Calculated properties

ZrMnGe2 (P4/nmm, #129) by PET-OMat-S (machine-learned potential) => mean atomic volume 16.8 Å³ per atom
Zr8Ga3Co (P422, #89) by PBEsol => mean atomic volume 19.2 Å³ per atom
V2AuS4 (Imm2, #44) by PET-OMAD-S (machine-learned potential) => mean atomic volume 18.1 Å³ per atom
BSiGeAs (P-4, #81) by r²SCAN => mean atomic volume 17.0 Å³ per atom
ordered Sn0.75Si0.25O2 (P3, #143) by r²SCAN-L => mean atomic volume 21.4 Å³ per atom
Pd4Cu3Sn2 (C2/m) by r²SCAN => mean atomic volume 15.0 Å³ per atom
InGa3Al2N6 (R3, #146) by PET-OMat-S (machine-learned potential) => mean atomic volume 12.0 Å³ per atom
ordered NiCoSi0.75Ge0.25 (Pm, #6) by HSE06 => mean atomic volume 10.6 Å³ per atom
AuAlSe2 (I-42d) by SCAN => mean atomic volume 23.9 Å³ per atom
MgVCo2 (P4/mmm, #123) by PET-OMat-S (machine-learned potential) => mean atomic volume 13.0 Å³ per atom
Al2Se2S3 (C2/m, #12) by rev-vdW-DF2 => mean atomic volume 22.5 Å³ per atom
MgLa3Pt2AuIn2 (Amm2, #38) by PET-OMAD-S (machine-learned potential) => mean atomic volume 23.6 Å³ per atom
BaCaF2 (R-3m) by r²SCAN => mean atomic volume 26.3 Å³ per atom
CsGaBiH (P3m1) by MACE-MPA-0 (machine-learned potential) => mean atomic volume 30.0 Å³ per atom
LiCu2Ag2Zn4 (Immm) by HSE06 => mean atomic volume 14.6 Å³ per atom
ordered Ba0.5Ca0.5ZnSn (C2/m, #12) by vdW-DF3-opt1 => mean atomic volume 26.3 Å³ per atom
ordered Ca2AgIn0.5Ga0.5 (R-3m, #166) by PBEsol => mean atomic volume 24.8 Å³ per atom
BaPbCa2Te4 (P4/mmm, #123) by r²SCAN => mean atomic volume 36.5 Å³ per atom
CaAuAl (P4/nmm, #129) by PET-OMAD-S (machine-learned potential) => mean atomic volume 21.7 Å³ per atom
Mg4Cu2AuGe (C2/m) by PBEsol => mean atomic volume 16.4 Å³ per atom
HgZnTe2 (I-42d) by Stillinger-Weber (force field) => mean atomic volume 30.9 Å³ per atom
Ag5Al2 (R-3m, #166) by PBEsol => mean atomic volume 16.4 Å³ per atom
TaNb2Mo3Co15Pt3 (P1, #1) by PET-OMat-S (machine-learned potential) => mean atomic volume 12.5 Å³ per atom
SrInSnH (P3m1, #156) by HSE06 => mean atomic volume 24.8 Å³ per atom
Nb3W2 (C2/m, #12) by PBEsol => mean atomic volume 16.6 Å³ per atom
ordered Hf1.5Zr0.5Ni2GaBi (C2, #5) by HSE06 => mean atomic volume 18.2 Å³ per atom
FeCo5Ga6 (Immm, #71) by PBEsol => mean atomic volume 11.4 Å³ per atom
ordered Ba2.5Sr0.5Ti2O7 (Amm2, #38) by SevenNet-0 (machine-learned potential) => mean atomic volume 14.5 Å³ per atom
BaTaO3 (Pm-3m, #221) by LDA => mean atomic volume 13.2 Å³ per atom
Mg3Ag3Zn2 (Immm) by PET-OMat-S (machine-learned potential) => mean atomic volume 17.7 Å³ per atom
Pt2TeSe3 (Pmc21) by PET-OMAD-S (machine-learned potential) => mean atomic volume 21.0 Å³ per atom
BeZnGe2As4 (I-4, #82) by GAM => mean atomic volume 22.7 Å³ per atom